| crystal | system | theory | remark | energy (enthalpy) relative to AbBcA BaCcB stacking [meV per unit cell] | vertical separation between the closest atomic planes of neighboring layers [Å] |
|---|---|---|---|---|---|
| bilayer of α-In2Se3 (fourfold side up) on α-In2Se3 (fourfold side down) midway between AbBcA BaCcB and AbBcA CbAaC stacking | under a vertical pressure of 1 GPa, sites lettered from the bottom, anions in capitals | LDA | not checked against measurements; a layer's own planes slip at some shifts, so it may keep its form only by symmetry | 37.48 | 2.789 |